Task: estimate the HSE06 (partly with r2SCAN force constants) + T-matrix and Boltzmann transport result for Zn on Cd's site in zinc-blende CdTe (F-43m) (neutral, 1e20 defects/cm³) (remark: the same calculation in r2SCAN missed its lab check; a lower structure may have been missed; this charge state may not be the stable one).
Answer: phonon thermal conductivity degradation (T = 300 K) 7.8 % and 1/κ_defective − 1/κ_pristine at 300 K 13 m K/kW

Task: estimate the r2SCAN + T-matrix and Boltzmann transport result for Se incorporated on the O sublattice in wurtzite ZnO (neutral defects, 1 × 10²⁰ cm⁻³, directionally averaged) (remark: this method missed its lab check).
Answer: phonon thermal conductivity degradation (T = 300 K) 34 % and 1/κ_defective − 1/κ_pristine at 300 K 11 m K/kW

Q: What does HSE06 (partly with r2SCAN force constants) + T-matrix and Boltzmann transport give for V on In's site in bixbyite In2O3 (Ia-3) (C2-symmetric In site, charge +2, no free-carrier scattering, 1e20 defects/cm³) (remark: the same calculation in r2SCAN missed its lab check on dopants that give free carriers; the defect's scattering is probably a little low)?
A: The phonon thermal conductivity degradation (T = 300 K) is 19 % and the 1/κ_defective − 1/κ_pristine at 300 K is 18 m K/kW.

Q: What does r2SCAN + T-matrix and Boltzmann transport give for Er on In's site in zinc-blende InP (F-43m) (neutral, 1e20 defects/cm³) (remark: this method missed its lab check)?
A: The phonon thermal conductivity degradation (T = 300 K) is 60 % and the 1/κ_defective − 1/κ_pristine at 300 K is 23 m K/kW.

Q: What does HSE06 (partly with r2SCAN force constants) + T-matrix and Boltzmann transport give for interstitial Mg in C (Fd-3m) (charge +2, no free-carrier scattering, 1e20 defects/cm³) (remark: the same calculation in r2SCAN missed its lab check on dopants that give free carriers; from a small supercell, whose images affect the defect strongly)?
A: The phonon thermal conductivity degradation (T = 300 K) is 74 % and the 1/κ_defective − 1/κ_pristine at 300 K is 1.1 m K/kW.

Task: estimate the PBEsol (partly with r2SCAN force constants) + T-matrix and Boltzmann transport result for Cu on Si's site in 3C-SiC (F-43m) (neutral, 3 unpaired electrons, 1e20 defects/cm³) (remark: the same calculation in r2SCAN missed its lab check; leaves out scattering by the defect's spin or reorientation; may not be converged in the phonon mesh; from a small supercell, whose images affect the defect strongly).
Answer: phonon thermal conductivity degradation (T = 300 K) 55 % and 1/κ_defective − 1/κ_pristine at 300 K 2.5 m K/kW

Q: What does HSE06 (partly with r2SCAN force constants) + T-matrix and Boltzmann transport give for interstitial H in beta-Si3N4 (P63/m) (charge +1, no free-carrier scattering, 1e20 defects/cm³, averaged over directions) (remark: the same calculation in r2SCAN missed its lab check on dopants that give free carriers; the defect's scattering is probably a little low; this method makes the pure crystal's conductivity far too high; a defect's relative effect may be much too large)?
A: The phonon thermal conductivity degradation (T = 300 K) is 14 %.

Q: What does r2SCAN + T-matrix and Boltzmann transport give for S on P's site in zinc-blende AlP (F-43m) (charge +1, no free-carrier scattering, 1e20 defects/cm³) (remark: this method missed its lab check on dopants that give free carriers; the defect's scattering is probably a little low)?
A: The phonon thermal conductivity degradation (T = 300 K) is 7.3 % and the 1/κ_defective − 1/κ_pristine at 300 K is 0.75 m K/kW.